First-principles data

Compound; Symmetry; System; Theory; Remark; Result
H2 adsorbed on the (321) face of molybdenum with an existing adlayer of 2.4 acac/nm²; -; 1.67 nm² cell, acac: acetylacetonate; RPBE//rev-vdW-DF2; "the same calculation in rev-vdW-DF2 missed its lab check on clean surfaces; it may split as it lands"; chemisorption or physisorption energy (negative if bound) -0.12 eV
O interstitial near the amorphous Al2O3/monolayer MoS2 interface; -; 0.4 Å into the monolayer MoS2 from interface 1, bonded to 1 S at charge 0, bonded to 2 Al + 1 H at charge -2; HSE06+D3(BJ); "one site in one model; the defect moves or rebonds away from this site; its depth differs with its charge"; "net magnetic moment (spin only) in charge state -2 0.00 μB; shortest bond length of the O atom, to H, charge state -2 0.955 Å; partial charge of the oxygen atom from intrinsic atomic orbitals, charge state -2 -0.82 e"
monolayer of NbOI2-type TaOBrI (Br and I on alternate bridges, with the metals paired across Br); -; relaxed from a polar start; r2SCAN+rVV10; "not checked against measurements; it has no polar well"; "valence band maximum relative to the vacuum above (at X) -5.560 eV; E_CBM(Y) − E_vac (top side) -4.420 eV"
amorphous In-Ga mixed oxide with a molar In-to-Ga ratio of 1:2; -; "Ga atom (bonded to 5 O; 3.43 Å from the defect) at an O vacancy holding two H (charge 0; as two H on metals; the missing O was bonded to 1 In and 2 Ga; nearest metals Ga at 2.0 Å, Ga at 2.2 Å, In at 2.3 Å, Ga at 2.8 Å and Ga at 3.5 Å)"; r2SCAN meta-GGA; "not checked against measurements; a learned potential made the glass; with the core hole its sign may differ"; "initial-state contribution to the Ga 1s binding energy shift from the average over Ga atoms in the defect-free film -0.27 eV; Ga 1s binding energy shift without final-state effects, relative to the same atom in the absence of the defect -0.06 eV"
V_O with added Cl near the a-HfO2/a-SiO2 interface; -; 2.7 Å into the amorphous HfO2 from interface 1; HSE06 hybrid DFT; one site in one model; "net magnetic moment (spin only) in charge state -1 0.00 μB; shortest bond length of the Cl atom, to Hf, charge state -1 2.557 Å; partial charge of the chlorine atom from intrinsic atomic orbitals, charge state -1 -0.21 e"
bulk crystalline MgO; Fm-3m; etch reaction MgO(s) + 2 HCl(g) + 2 NMe3(g) → MgCl2(NMe3)2(g) + H2O(g); r2SCAN+rVV10; -; ΔE_overall per atom removed -1.17 eV
OH-terminated bixbyite In2O3(111) with a bridging OH density of 3.4 nm⁻²; -; "surface In atom (bonded to 5 O, and to O of the adsorbate; 1.4 Å below the adsorbate-free surface's top heavy atom; one of 2 alike) beside reacted HCOOH (split into CHO2 (on In) and H (on O)), coverage 0.56 per nm²"; r2SCAN on r2SCAN+rVV10 geometries; other products may be lower; "ground-state q_Bader(In) 1.96 e; Bader atomic charge q(In) in the core-hole final state, hole charge counted 2.39 e"
Si3N4 on the polar faces of GaN; -; "Ga atom (bonded to 4 N at 1.85 to 1.99 Å; 2.5 Å from the defect's centre; 1.6 Å into the GaN from the interface at the N face (000-1) of GaN) at a Si dangling bond (backed by three N) (charge +1; 0.6 Å into the amorphous Si3N4 from the interface at the N face (000-1) of GaN) in a stack"; HSE06 ΔSCF; "atoms' shifts narrowly missed their lab check; one small model of the interface"; Ga 2p XPS peak shift towards higher binding energy from the mean peak position inside defect-free GaN 0.93 eV